{"formula": "C7H6ClNS", "sg": "P-1", "xc": "r²SCAN+rVV10", "quadrupole coupling size (S) [MHz]": 31.5, "highest NQR line (S) [MHz]": 17.7, "field gradient Vzz (Cl) [×10²¹ V/m²]": 34.7, "field gradient's asymmetry (Cl)": 0.11, "quadrupole coupling size (Cl) [MHz]": 68.5, "highest NQR line (Cl) [MHz]": 34.3}
{"formula": "Ga2CuIr", "sg": "#67", "xc": "r²SCAN", "nearest neighbours (Cu–Cu) [Å]": 2.54, "nearest neighbours (Ga–Ga) [Å]": 2.54, "nearest neighbours (Ir–Ga) [Å]": 2.54}
{"formula": "La3RhAl", "sg": "C2/m", "xc": "r²SCAN", "bulk modulus [GPa]": 43}
{"formula": "PtPd4MgAs", "sg": "#123", "xc": "r²SCAN", "absorption of a small sphere in water (400 to 700 nm) [μm²/μm³]": 16, "absorption of a small sphere in water (700 to 1350 nm) [μm²/μm³]": 3.8}
{"formula": "RbNa2Si17", "sg": "Fd-3m", "xc": "r²SCAN", "states at the Fermi level [per eV per atom]": 0.26}
{"formula": "CeLiF4", "sg": "#88", "xc": "r²SCAN+U", "net magnetic moment [μB per atom]": 0.17}
{"formula": "La3CI5", "sg": "#2", "xc": "r²SCAN+rVV10 shifted to the HSE06 gap", "refractive index at 589 nm (at 41° from a)": 2.12, "refractive index at 589 nm (at 13° from b)": 2.48, "refractive index at 589 nm (at 58° from c)": 2.95}
{"formula": "Bi2ScBa2", "sg": "#72", "xc": "HSE", "computed band gap [eV]": 0.00}